Calculated properties

Sc(OH)F(H$_2$O)–OSc(OH)$_2$(H$_2$O) + H2O (aqueous Sc–O cleavage, Sc$_2$O$_3$ cluster model), 3 extra explicit H2O, pure water, hydrolysis reaction | ωB97M-V/C-PCM//B3LYP-D4 (remark: this method missed its lab check; includes the metal's uptake of water; the metal may hold too few waters; forms with a further bridge, which can be much lower, were left out) | free energy of the pre-reaction complex with respect to the isolated reactants at 25 °C -73.9 kJ/mol | transition-state Gibbs energy with respect to the separated reactants (Sc–O scission, 25 °C) -19.0 kJ/mol | Gibbs free energy of the product complex relative to the separated reactants at 25 °C -56.7 kJ/mol
Si-N bond scission by aqueous H$_2$SO$_4$ in Si(NHSiH$_3$)$_2$(OH)-NHSiH$_3$ (a model cluster for Si3N4), microsolvated by 3 additional H2O, c(preassociated etchant) = 1 mol/L, associative path | ωB97M-V/SMD//B3LYP-D4 (remark: this method missed its lab check) | free energy of the pre-reaction complex with respect to the isolated reactants at 25 °C 2.9 kJ/mol | G(TS1) − G(separated reactants) for Si–O formation at 25 °C 19.1 kJ/mol | free energy of intermediate 1 (adduct) at 25 °C with respect to the separated reactants 12.9 kJ/mol | second-intermediate free energy referenced to the free reactants (adduct, 25 °C) 12.2 kJ/mol | ΔG of TS2 vs. separated reactants (H transfer, 25 °C) 13.4 kJ/mol | G(INT3, adduct) − G(separated reactants) at 25 °C -10.8 kJ/mol
Si-N bond scission by aqueous HF in Si(NHSiH$_3$)$_3$-NH$_2$ (a model cluster for Si3N4), 3 extra explicit H2O, [etchant] = 1 M, associative pathway | ωB97M-V/SMD//B3LYP-D4 (remark: this method missed its lab check) | free energy of the pre-reaction complex with respect to the isolated reactants at 25 °C 2.5 kJ/mol | G(TS1) − G(separated reactants) for Si–F formation at 25 °C 16.1 kJ/mol | ΔG$_{IM}$ relative to the sum of the isolated reactants (adduct intermediate, T = 25 °C) -44.1 kJ/mol | relative free energy of TS2 at 25 °C (Si-N cleavage, separated reactants taken as zero) -23.0 kJ/mol | Gibbs free energy of the product complex relative to the separated reactants at 25 °C -49.0 kJ/mol
H$_3$PO$_4$-promoted aqueous-phase hydrolysis of the Si-O linkage in the Si(OH)$_3$-OSi(OH)F$_2$ cluster representing SiO$_2$, 3 extra explicit H2O, [etchant] = 1 M, associative pathway | LC-ωPBE-D3(BJ)/SMD//B3LYP-D4 (remark: this method missed its lab check) | free energy of the pre-reaction complex with respect to the isolated reactants at 25 °C -3.8 kJ/mol | free energy of intermediate 1 (adduct) at 25 °C with respect to the separated reactants 39.7 kJ/mol | second-intermediate free energy referenced to the free reactants (adduct, 25 °C) 71.5 kJ/mol | Gibbs free energy of the product complex relative to the separated reactants at 25 °C 13.0 kJ/mol
H$_3$PO$_4$-promoted aqueous-phase hydrolysis of the Si-O linkage in the Si(OH)$_3$-OSiH$_3$ cluster representing SiO$_2$, 3 extra explicit H2O, [etchant] = 1 M, associative pathway | ωB97M-V/C-PCM//B3LYP-D4 (remark: this method missed its lab check) | free energy of the pre-reaction complex with respect to the isolated reactants at 25 °C 9.3 kJ/mol | G(TS1) − G(separated reactants) for Si–O formation at 25 °C 63.8 kJ/mol | free energy of intermediate 1 (adduct) at 25 °C with respect to the separated reactants 64.9 kJ/mol | ΔG of TS2 vs. separated reactants (H transfer, 25 °C) 77.3 kJ/mol | second-intermediate free energy referenced to the free reactants (adduct, 25 °C) 76.7 kJ/mol | G(INT3, adduct) − G(separated reactants) at 25 °C 87.1 kJ/mol
wet-etch reaction in which aqueous F⁻ breaks the Ge-H bond of a Ge(SiH$_3$)(OH)$_2$-H cluster modeling SiGe, 3 extra explicit H2O, [etchant] = 1 M, associative pathway | DLPNO-CCSD(T)/CBS//B3LYP-D4 plus ωB97M-V/SMD solvation (remark: this method missed its lab check) | free energy of the pre-reaction complex with respect to the isolated reactants at 25 °C 28.7 kJ/mol | G(TS1) − G(separated reactants) for Ge–F formation at 25 °C 51.9 kJ/mol | free energy of intermediate 1 (adduct) at 25 °C with respect to the separated reactants 48.8 kJ/mol | G(INT2) − G(separated reactants) at 25 °C (bond broken, new group on the center) 144.2 kJ/mol | Gibbs free energy of the product complex relative to the separated reactants at 25 °C 18.2 kJ/mol
aqueous cleavage of the Si-H bond of Si(OSiH3)2(SiH3)-H (a cluster model of silicon's native oxide) by water, associative reaction in pure water with 3 more waters included explicitly | r²SCAN-D4/SMD//B3LYP-D4 (remark: this method missed its lab check) | free energy of the pre-reaction complex with respect to the isolated reactants at 25 °C 26.9 kJ/mol | ΔG$_{TS1}$ vs. isolated reactants (Si–O bond making plus 2 H transfers, T = 25 °C) 72.2 kJ/mol | ΔG$_{IM}$ relative to the sum of the isolated reactants (adduct intermediate, T = 25 °C) 65.0 kJ/mol | Gibbs free energy of TS2 (Si–H cleavage and 2 H transfers) relative to the separated reactants at 25 °C 73.0 kJ/mol | Gibbs free energy of the product complex relative to the separated reactants at 25 °C -82.3 kJ/mol
the aqueous cleavage of the Si-C bond of Si(CH2SiH3)2(OH)-CH2SiH3 (a cluster model of SiC or SiCO) by OH⁻, 3 further explicit waters, etchant at 1 mol/L, associative path | LC-ωPBE-D3(BJ)/SMD//B3LYP-D4 (remark: this method missed its lab check) | free energy of the pre-reaction complex with respect to the isolated reactants at 25 °C 1.5 kJ/mol | G(TS1) − G(separated reactants) for Si–O formation at 25 °C 74.7 kJ/mol | ΔG$_{IM}$ relative to the sum of the isolated reactants (adduct intermediate, T = 25 °C) 54.8 kJ/mol | ΔG(isolated reactants → transition state 2) for Si–C cleavage accompanied by H transfer at 25 °C 134.2 kJ/mol | Gibbs free energy of the product complex relative to the separated reactants at 25 °C -69.1 kJ/mol
breaking of the Si-O bond in a cluster model of SiO$_2$, Si(OSiH$_3$)(OH)$_2$-OSiH$_3$, on reaction with HCl in the aqueous phase, microsolvated by 3 additional H2O, c(preassociated etchant) = 1 mol/L, associative path | LC-ωPBE-D3(BJ)/SMD//B3LYP-D4 (remark: this method missed its lab check) | free energy of the pre-reaction complex with respect to the isolated reactants at 25 °C 13.3 kJ/mol | ΔG$_{IM}$ relative to the sum of the isolated reactants (adduct intermediate, T = 25 °C) 80.1 kJ/mol | relative free energy of TS2 at 25 °C (Si-O cleavage, separated reactants taken as zero) 89.2 kJ/mol | Gibbs free energy of the product complex relative to the separated reactants at 25 °C 60.0 kJ/mol
the aqueous cleavage of the Ge-Ge bond of GeH2(OH)-GeH3 (a cluster model of germanium) by HF, 3 further explicit waters, etchant at 1 mol/L, associative path | LC-ωPBE-D3(BJ)/SMD//B3LYP-D4 (remark: this method missed its lab check) | free energy of the pre-reaction complex with respect to the isolated reactants at 25 °C 16.3 kJ/mol | ΔG$_{TS1}$ vs. isolated reactants (Ge–F bond making plus 4 H transfers, T = 25 °C) 64.1 kJ/mol | free energy of intermediate 1 (adduct) at 25 °C with respect to the separated reactants 11.0 kJ/mol | G(INT2) − G(separated reactants) at 25 °C (bond broken, new group on the center) 158.6 kJ/mol | Gibbs free energy of the product complex relative to the separated reactants at 25 °C 4.4 kJ/mol
aqueous cleavage of the B-O bond of [B(OH)F2-OSiH3]⁻ (a cluster model of borosilicate glass) by H3PO4, extra explicit H2O: 3, etchant: 1 mol/L, mechanism: dissociative | ωB97M-V/C-PCM//B3LYP-D4 (remark: this method missed its lab check) | free energy of the pre-reaction complex with respect to the isolated reactants at 25 °C 1.6 kJ/mol | Gibbs energy of the first transition state relative to the separated reactants (B-O breaks and H transfer, 25 °C) 49.7 kJ/mol | ΔG of INT relative to isolated reactants at 25 °C (bond broken, vacated site empty) 44.9 kJ/mol | Gibbs free energy of the product complex relative to the separated reactants at 25 °C -0.7 kJ/mol
OH⁻-mediated Hf–O bond scission in the HfO$_2$ model cluster Hf(OH)$_3$-OHf(OH)$_3$ in water, 1 M etchant, +3 explicit H2O, hydrolytic cleavage | LC-ωPBE-D3(BJ)/SMD//B3LYP-D4 (remark: this method missed its lab check; includes the metal's uptake of water; the metal may hold too few waters; forms with a further bridge, which can be much lower, were left out) | free energy of the pre-reaction complex with respect to the isolated reactants at 25 °C -142.3 kJ/mol | transition-state Gibbs energy with respect to the separated reactants (Hf–O scission, 25 °C) -86.3 kJ/mol | Gibbs free energy of the product complex relative to the separated reactants at 25 °C -87.6 kJ/mol
Ge(OH)$_2$F-SiH$_3$ + HO$_2$⁻ reaction in aqueous solution (Ge–Si bond oxidation, SiGe cluster model), 3 additional explicit water molecules, 1 M etchant, stepwise oxidation | ωB97M-V/SMD//B3LYP-D4 (remark: this method missed its lab check) | free energy of the pre-reaction complex with respect to the isolated reactants at 25 °C -7.5 kJ/mol | free energy of intermediate 1 (adduct) at 25 °C with respect to the separated reactants -27.6 kJ/mol | Gibbs energy of the second transition state relative to the separated reactants (Si-O forms and Ge-O breaks, 25 °C) 8.0 kJ/mol | Gibbs energy of the second intermediate relative to the separated reactants (with the bond whole, 25 °C) -7.1 kJ/mol | Gibbs free energy of TS3 (Ge-Si bond cleavage) relative to the separated reactants at 25 °C -3.8 kJ/mol | Gibbs energy of the third intermediate relative to the separated reactants (with the bond broken and nothing in its place, 25 °C) -81.0 kJ/mol
aqueous Si–N bond cleavage by HF at a Si(OH)-NH corner site of the Si$_4$(NH)$_6$ cage model of silicon nitride (other corners H-terminated), 3 extra explicit H2O, [etchant] = 1 M, associative pathway | PBE0-D3(BJ)/SMD//B3LYP-D4 (remark: this method missed its lab check) | free energy of the pre-reaction complex with respect to the isolated reactants at 25 °C -11.6 kJ/mol | G(TS1) − G(separated reactants) for Si–F formation at 25 °C 13.7 kJ/mol | ΔG$_{IM}$ relative to the sum of the isolated reactants (adduct intermediate, T = 25 °C) -44.7 kJ/mol | relative free energy of TS2 at 25 °C (Si-N cleavage, separated reactants taken as zero) -40.2 kJ/mol | Gibbs free energy of the product complex relative to the separated reactants at 25 °C -110.6 kJ/mol
aqueous scission of the silicon–oxygen bond in SiF$_3$-OSi(OH)$_3$ (a molecular model for SiO$_2$) by H$_3$PO$_4$ in the presence of H$_3$O⁺, microsolvated by 3 additional H2O, c(preassociated etchant) = 1 mol/L, associative path | ωB97M-V/SMD//B3LYP-D4 (remark: this method missed its lab check) | free energy of the pre-reaction complex with respect to the isolated reactants at 25 °C 21.6 kJ/mol | free energy of intermediate 1 (adduct) at 25 °C with respect to the separated reactants 18.2 kJ/mol | second-intermediate free energy referenced to the free reactants (adduct, 25 °C) 39.8 kJ/mol | G(INT3, adduct) − G(separated reactants) at 25 °C 40.7 kJ/mol | TS4 Gibbs energy ΔG referenced to the separate reactants at 25 °C (Si–O bond rupture) 50.4 kJ/mol | Gibbs free energy of the product complex relative to the separated reactants at 25 °C 24.1 kJ/mol
the aqueous cleavage of the Si-O bond of Si(CH3)(OH)2-OSiH3 (a cluster model of a low-k organosilicate) by water (helped by NH4⁺), 3 further explicit waters, etchant at 1 mol/L, associative path | r²SCAN-D4/SMD//B3LYP-D4 (remark: this method missed its lab check) | free energy of the pre-reaction complex with respect to the isolated reactants at 25 °C 13.0 kJ/mol | ΔG$_{TS1}$ vs. isolated reactants (Si–O bond making plus 2 H transfers, T = 25 °C) 93.9 kJ/mol | ΔG$_{IM}$ relative to the sum of the isolated reactants (adduct intermediate, T = 25 °C) 93.7 kJ/mol | ΔG(TS2, Si–O cleavage + 2 H transfers) vs. separated reactants at 25 °C 94.2 kJ/mol | Gibbs free energy of the product complex relative to the separated reactants at 25 °C 28.9 kJ/mol
breaking of the B-O bond in a cluster model of B$_2$O$_3$, B(OH)$_2$-OB(OH)$_2$, on reaction with H$_3$PO$_4$ in the aqueous phase, 3 extra explicit H2O, [etchant] = 1 M, associative pathway | LC-ωPBE-D3(BJ)/SMD//B3LYP-D4 (remark: this method missed its lab check) | free energy of the pre-reaction complex with respect to the isolated reactants at 25 °C 28.1 kJ/mol | G(TS1) − G(separated reactants) for B–O formation at 25 °C 44.4 kJ/mol | free energy of intermediate 1 (adduct) at 25 °C with respect to the separated reactants 38.1 kJ/mol | second-intermediate free energy referenced to the free reactants (adduct, 25 °C) 44.6 kJ/mol | Gibbs free energy of TS3 (B-O bond cleavage) relative to the separated reactants at 25 °C 49.2 kJ/mol | Gibbs free energy of the product complex relative to the separated reactants at 25 °C 18.9 kJ/mol
aqueous cleavage of the Si-N bond of Si(NH2)2(OH)-NHSiH3 (a cluster model of silicon nitride) by water (helped by NH4⁺), 3 extra explicit H2O, [etchant] = 1 M, associative pathway | r²SCAN-D4/SMD//B3LYP-D4 (remark: this method missed its lab check) | free energy of the pre-reaction complex with respect to the isolated reactants at 25 °C 10.8 kJ/mol | relative Gibbs energy of TS1 (Si-O bond forming and H transfer, 25 °C, separated reactants taken as zero) 40.4 kJ/mol | free energy of intermediate 1 (adduct) at 25 °C with respect to the separated reactants -12.7 kJ/mol | ΔG of TS2 vs. separated reactants (H transfer, 25 °C) 2.2 kJ/mol | second-intermediate free energy referenced to the free reactants (adduct, 25 °C) -7.4 kJ/mol | G(INT3, adduct) − G(separated reactants) at 25 °C -5.7 kJ/mol
the aqueous cleavage of the Si-N bond of Si(OH)3-N(SiH3)2 (a cluster model of silicon nitride) by HF, 3 further explicit waters, etchant at 1 mol/L, associative path | ωB97M-V/C-PCM//B3LYP-D4 (remark: this method missed its lab check) | free energy of the pre-reaction complex with respect to the isolated reactants at 25 °C 19.8 kJ/mol | ΔG$_{TS1}$ vs. isolated reactants (Si–F bond making plus 2 H transfers, T = 25 °C) 76.0 kJ/mol | free energy of intermediate 1 (adduct) at 25 °C with respect to the separated reactants 46.6 kJ/mol | ΔG of TS2 vs. separated reactants (H transfer, 25 °C) 67.1 kJ/mol | second-intermediate free energy referenced to the free reactants (adduct, 25 °C) 15.4 kJ/mol | Gibbs free energy of TS3 (Si-N bond cleavage) relative to the separated reactants at 25 °C 17.1 kJ/mol
Si nitride Si-N bond cleavage by H$_3$PO$_4$ + H$_3$O⁺ (SiF$_3$-NHSiH$_3$ cluster, water as solvent), microsolvated by 3 additional H2O, c(preassociated etchant) = 1 mol/L, associative path | LC-ωPBE-D3(BJ)/SMD//B3LYP-D4 (remark: this method missed its lab check) | free energy of the pre-reaction complex with respect to the isolated reactants at 25 °C 27.9 kJ/mol | free energy of intermediate 1 (adduct) at 25 °C with respect to the separated reactants 11.9 kJ/mol | ΔG of TS2 vs. separated reactants (H transfer, 25 °C) 23.4 kJ/mol | second-intermediate free energy referenced to the free reactants (adduct, 25 °C) -18.3 kJ/mol | Gibbs energy at 25 °C of the third activated complex (formation of the Si–O bond and transfer of hydrogen) taking the separated reactants as zero -8.0 kJ/mol | G(INT3, adduct) − G(separated reactants) at 25 °C -45.7 kJ/mol
aqueous-phase H$_3$O⁺-promoted hydrolysis of the Si–N linkage in a Si(OSiH$_3$)$_2$(NH$_2$)-NHSiH$_3$ cluster representing silicon oxynitride, 3 extra explicit H2O, [etchant] = 1 M, associative pathway | ωB97M-V/C-PCM//B3LYP-D4 (remark: this method missed its lab check) | free energy of the pre-reaction complex with respect to the isolated reactants at 25 °C -0.4 kJ/mol | G(TS1) − G(separated reactants) for Si–O formation at 25 °C 17.4 kJ/mol | free energy of intermediate 1 (adduct) at 25 °C with respect to the separated reactants -1.7 kJ/mol | second-intermediate free energy referenced to the free reactants (adduct, 25 °C) 21.9 kJ/mol | G$_{rel}$ of the 3rd TS (H transfer, T = 25 °C, zero at separated reactants) 21.1 kJ/mol | G(INT3, adduct) − G(separated reactants) at 25 °C -29.3 kJ/mol
the aqueous cleavage of the Si-N bond of Si(NH2)2F-NH2 (a cluster model of silicon nitride) by water (helped by H3PO4), 3 further explicit waters, etchant at 1 mol/L, associative path | ωB97M-V/SMD//B3LYP-D4 (remark: this method missed its lab check) | free energy of the pre-reaction complex with respect to the isolated reactants at 25 °C 6.0 kJ/mol | G(TS1) − G(separated reactants) for Si–O formation at 25 °C 18.1 kJ/mol | free energy of intermediate 1 (adduct) at 25 °C with respect to the separated reactants -2.6 kJ/mol | second-intermediate free energy referenced to the free reactants (adduct, 25 °C) 1.4 kJ/mol | ΔG‡ of TS2 (2 H transfers) measured from the separated reactants at 25 °C 3.7 kJ/mol | G(INT3, adduct) − G(separated reactants) at 25 °C -68.9 kJ/mol
oxidation of the Ge–Si bond in the SiGe cluster model Ge(SiH$_3$)(OH)$_2$-SiH$_3$ by HOCl in aqueous solution, 3 additional explicit water molecules, 1 M etchant, stepwise oxidation | LC-ωPBE-D3(BJ)/SMD//B3LYP-D4 (remark: this method missed its lab check) | free energy of the pre-reaction complex with respect to the isolated reactants at 25 °C 13.3 kJ/mol | ΔG$_{TS1}$ vs. isolated reactants (Si–O bond making plus 2 H transfers, T = 25 °C) 60.9 kJ/mol | ΔG for forming the first intermediate from the separated reactants at 25 °C, prior to bond cleavage 55.0 kJ/mol | Gibbs energy of the second intermediate relative to the separated reactants (with the bond whole, 25 °C) 46.5 kJ/mol | Gibbs energy of the third transition state relative to the separated reactants (Ge-O forms, Ge-Si breaks and O-Cl breaks, 25 °C) 82.7 kJ/mol | Gibbs free energy of the product complex relative to the separated reactants at 25 °C -373.9 kJ/mol
the aqueous cleavage of the Si-N bond of Si(OH)3-NHSi(OH)3 (a cluster model of silicon nitride) by F⁻, 3 further explicit waters, etchant at 1 mol/L, associative path | LC-ωPBE-D3(BJ)/SMD//B3LYP-D4 (remark: this method missed its lab check) | free energy of the pre-reaction complex with respect to the isolated reactants at 25 °C 14.4 kJ/mol | G(TS1) − G(separated reactants) for Si–F formation at 25 °C 42.2 kJ/mol | free energy of intermediate 1 (adduct) at 25 °C with respect to the separated reactants 28.9 kJ/mol | ΔG of TS2 vs. separated reactants (H transfer, 25 °C) 56.0 kJ/mol | second-intermediate free energy referenced to the free reactants (adduct, 25 °C) 17.0 kJ/mol | free energy of the third transition state (Si-N bond breaking with hydrogen transfer) with respect to the isolated reactants at 25 °C 39.7 kJ/mol